| Crystal | System | Method | Remark | Work function change on adsorption [eV] | Magnitude of the adsorbate's Hirshfeld spin moment [μB] |
|---|---|---|---|---|---|
| iPrOH adsorbed on bare Ti(0001) | molecular adsorption, coverage 0.84 nm⁻² | r2SCAN+rVV10 | the slab's magnetism is unchecked; the slab's magnetism is probably much exaggerated; at best metastable, as a reacted form is lower in r2SCAN+rVV10 | -0.95 | 0.35 |